BaTe3(001) [P-42_1m]/Cu2ZnSnS4(001) [I-4] was studied in r²SCAN+rVV10, where its interface separation energy equals 0.601 J m-2, its minimum distance across the interface d_min equals 2.42 angstrom and its dipole potential step across the interface equals 0.475 eV. Zr3GeO8(001) [I-42m]/Bi2Te2S(0001) [R-3m] was studied in r²SCAN+rVV10, where its interface separation energy equals 0.323 J m-2 and its minimum distance across the interface d_min equals 3.23 angstrom. Within r²SCAN+rVV10, AgCoO2(10-10) [P6_3/mmc]/GaAs(110) [F-43m] is found to have an interface separation energy of 0.873 J m-2, a minimum distance across the interface d_min of 1.95 angstrom and a dipole potential step across the interface of 0.117 eV. Within r²SCAN+rVV10, Cs2O(0001) [R-3m]/MoTe2(0001) [P6_3/mmc] is found to have an interface separation energy of 0.381 J m-2, a minimum distance across the interface d_min of 3.83 angstrom and a dipole potential step across the interface of -2.37 eV. Within r²SCAN+rVV10, Fm-3m CaO(100) on Pnma NaMgF3(010), fit 2 is found to have an interface separation energy of 0.690 J m-2, a minimum distance across the interface d_min of 2.23 angstrom and a dipole potential step across the interface of -1.31 eV. Within r²SCAN+rVV10, TiSe(10-10) [P6_3/mmc]/NaF(100) [Fm-3m] (remark: this method failed a lab check: work of separation) is found to have an interface separation energy of 0.192 J m-2. Within r²SCAN+rVV10, P3121 Te(10-10) on R3m InGaZnO4(11-20) is found to have an interface separation energy of 0.451 J m-2, a minimum distance across the interface d_min of 2.30 angstrom and a dipole potential step across the interface of -0.414 eV. Within r²SCAN+rVV10, Pnma TiB(001) on P42/mnm RuO2(110) is found to have an interface separation energy of 6.36 J m-2, a minimum distance across the interface d_min of 1.93 angstrom and a V_CPD of -1.58 eV. I4/mmm NbGa3(101) on C2/c Al2Ge2O7(100) was studied in r²SCAN+rVV10 (remark: this method failed a lab check: work of separation), where its interface separation energy equals 1.61 J m-2. Within r²SCAN+rVV10, Cu2ZnGeS4(103) [I-42m]/Zr3GeO8(103) [I-42m], lattice match 2 is found to have an interface separation energy of 1.36 J m-2, a minimum distance across the interface d_min of 1.96 angstrom and a dipole potential step across the interface of 0.923 eV. Within r²SCAN+rVV10, Ti2AlN(0001) [P6_3/mmc]/In(101) [I4/mmm] is found to have an interface separation energy of 3.12 J m-2, a minimum distance across the interface d_min of 2.82 angstrom and a V_CPD of 0.865 eV. WSi2(001) [I4/mmm]/MoS2(0001) [R3m], lattice match 2 was studied in r²SCAN+rVV10 (remark: this method failed a lab check: work of separation), where its interface separation energy equals 0.595 J m-2. Within r²SCAN+rVV10, MoO3(100) [Pnma]/BaTiO3(010) [Amm2] is found to have an interface separation energy of 0.326 J m-2, a minimum distance across the interface d_min of 2.79 angstrom and a dipole potential step across the interface of 0.404 eV. Within r²SCAN+rVV10, InP(111)B [F-43m]/Na3As(0001) [P6_3/mmc] is found to have an interface separation energy of 1.17 J m-2, a minimum distance across the interface d_min of 2.66 angstrom and a dipole potential step across the interface of 2.36 eV. BAs(111)A [F-43m]/BN(0001) [P6_3/mmc], lattice match 2 was studied in r²SCAN+rVV10, where its interface separation energy equals 0.397 J m-2, its minimum distance across the interface d_min equals 3.35 angstrom and its dipole potential step across the interface equals 0.353 eV. Within r²SCAN+rVV10, Pd3B(001) [Pnma]/Mo2B(101) [I4/mcm] is found to have an interface separation energy of 4.35 J m-2, a minimum distance across the interface d_min of 1.86 angstrom and a V_CPD of 0.925 eV. TbZn(110) [Pm-3m]/PtSn(10-11) [P6_3/mmc], lattice match 2 was studied in r²SCAN+rVV10, where its interface separation energy equals 3.14 J m-2, its minimum distance across the interface d_min equals 2.46 angstrom and its V_CPD equals -1.17 eV. I4/mmm Cs2HgO2(001) on P63/mmc BN(0001) was studied in r²SCAN+rVV10, where its interface separation energy equals 0.252 J m-2, its minimum distance across the interface d_min equals 3.41 angstrom and its dipole potential step across the interface equals -0.175 eV. I4/mmm TiGa3(001) on Im-3m W(110) was studied in r²SCAN+rVV10, where its interface separation energy equals 4.94 J m-2, its minimum distance across the interface d_min equals 2.59 angstrom and its V_CPD equals -0.642 eV. Pbam Bi2Al4O9(010) on P4mm BaTiO3(110), fit 3 was studied in r²SCAN+rVV10, where its interface separation energy equals 0.492 J m-2, its minimum distance across the interface d_min equals 2.23 angstrom and its dipole potential step across the interface equals -0.711 eV. LaBi(100) [Fm-3m]/Au(100) [Fm-3m] was studied in r²SCAN+rVV10, where its interface separation energy equals 1.74 J m-2, its minimum distance across the interface d_min equals 2.87 angstrom and its V_CPD equals -1.34 eV. Within r²SCAN+rVV10, V6Si5(011) [Ibam]/MgF2(110) [P4_2/mnm] (remark: this method failed a lab check: work of separation) is found to have an interface separation energy of 0.890 J m-2. Within r²SCAN+rVV10, GeO2(110) [P4_2/mnm]/AlInN2(010) [Pmc2_1] [wurtzite (10-10)] is found to have an interface separation energy of 0.677 J m-2, a minimum distance across the interface d_min of 2.20 angstrom and a dipole potential step across the interface of 0.303 eV. Within r²SCAN+rVV10, CuAl(11-2) [C2/m]/RbErS2(10-14) [R-3m] (remark: this method failed a lab check: work of separation) is found to have an interface separation energy of 0.883 J m-2.